Calculated properties

Calculations on Sn on the Ge site in Cr₃Ge [Pm3̄n, no. 223] (1 in 8) with vdW-DF-cx yield a DOS near E_F (about ±0.4 eV) of 0.790 states/eV per atom.

Calculations on CoRuNi₄Cu₆ [Cm, no. 8] with HSE12s yield a DOS near E_F (about ±0.4 eV) of 0.274 states/eV per atom, a spin polarisation of the electronic states near the Fermi level of -26.16 % and a maximum atom-resolved spin moment of 2.513 μ_B.

With DFT-PBEsol, we obtain for Li substituting for Ta in Ta2N [P-31m] (1 in 18) a DOS near E_F (about ±0.4 eV) of 0.324 states/eV per atom.

With DFT-PBEsol, we obtain for Ni on the Al site in TiMo₂Al [F4̄3m, no. 216] (1 in 16) a DOS near E_F (about ±0.4 eV) of 0.825 states/eV per atom.

With DFT-HSE06, we obtain for a neutral Sc-on-Ir antisite (4-fold site) in Sc2Ir5B2Si [P4/mbm] (40-atom cell) a DOS near E_F (about ±0.4 eV) of 0.187 states/eV per atom.

Calculations on Sc substituting for Ta in alpha-Ta2C [P-3m1] (1 in 18) with optB88-vdW yield a DOS near E_F (about ±0.4 eV) of 0.360 states/eV per atom.

Calculations on a neutral Hf vacancy (site 1 of 2) in Hf₄VC₅ [R3̄m, no. 166] (30-atom cell) with MS-PBEl yield a DOS near E_F (about ±0.4 eV) of 0.391 states/eV per atom.

Calculations on CsRbHg2 [P-1] with HSE12s+SOC yield a DOS near E_F (about ±0.4 eV) of 0.597 states/eV per atom.

With DFT-r2SCAN, we obtain for a neutral Co-on-Al antisite in Mn2IrRhCo2Al2 [P-4m2] (32-atom cell) a DOS near E_F (about ±0.4 eV) of 0.588 states/eV per atom, a spin polarisation of the electronic states near the Fermi level of 26.73 %, a total magnetic moment per cell of 38.13 μ_B and a maximum atom-resolved spin moment of 3.385 μ_B.

Calculations on Bi on the Mg site in AlB2-type magnesium diboride [P6/mmm, no. 191] (4.17% Bi) with DFT-HSE06 yield a DOS near E_F (about ±0.4 eV) of 0.179 states/eV per atom.

With HISS, we obtain for a neutral Yb-on-Bi antisite in Yb₄Bi₃ [I4̄3d, no. 220] (28-atom cell) a DOS near E_F (about ±0.4 eV) of 0.238 states/eV per atom.

With WC, we obtain for Lu on the Pd site (site 1 of 2) in D022 Pd₃In (16.7% Lu) a DOS near E_F (about ±0.4 eV) of 0.406 states/eV per atom.

With r²SCAN-L, we obtain for a neutral Al vacancy (site 5 of 5) in Ti₃TaCoAl₅ [P4mm, no. 99] (40-atom cell) a DOS near E_F (about ±0.4 eV) of 0.758 states/eV per atom.

Calculations on a neutral vanadium vacancy (next to 6 S) in W₂V₂S₅Se₃ [P3m1, no. 156] (36-atom cell) with rVV10 yield a DOS near E_F (about ±0.4 eV) of 0.248 states/eV per atom and a maximum atom-resolved spin moment of 0.827 μ_B.

Calculations on Bi on the Nb site in diniobium carbide (Nb₂C) [P3̄m1, no. 164] (1 in 18) with DFT-HSE06 yield a DOS near E_F (about ±0.4 eV) of 0.277 states/eV per atom.

With MS1, we obtain for La on the Sr site in SrCa₂Ga₂ [P4/mbm, no. 127] (1 in 6) a DOS near E_F (about ±0.4 eV) of 0.761 states/eV per atom.

Calculations on Nb2In [I4/mmm] with r²SCAN+SOC yield a DOS near E_F (about ±0.4 eV) of 0.808 states/eV per atom.

With vdW-DF, we obtain for pyroxene-type iron metagermanate a DOS near E_F (about ±0.4 eV) of 0.377 states/eV per atom, a spin polarisation of the electronic states near the Fermi level of -98.24 % and a maximum atom-resolved spin moment of 3.591 μ_B.

Calculations on Pt on the Au site in La₂AuGe [P4/mmm, no. 123] (1 in 8) with DFT-HSE06 yield a DOS near E_F (about ±0.4 eV) of 0.626 states/eV per atom.

With r²SCAN+SOC, we obtain for Pd₇Cu₅ [C2/m, no. 12] a DOS near E_F (about ±0.4 eV) of 0.977 states/eV per atom.

With HSEsol, we obtain for a neutral La vacancy in La₂Au₄Ga₃Sb [P4̄m2, no. 115] (30-atom cell) a DOS near E_F (about ±0.4 eV) of 0.419 states/eV per atom.

With DFT-r2SCAN, we obtain for Ca₃Pd₈Au [Cm, no. 8] a DOS near E_F (about ±0.4 eV) of 0.536 states/eV per atom.

With optB88-vdW, we obtain for delafossite PdCoO₂ a DOS near E_F (about ±0.4 eV) of 0.342 states/eV per atom.

With OFR2, we obtain for PtPd₅P [P4/mmm, no. 123] a DOS near E_F (about ±0.4 eV) of 0.732 states/eV per atom.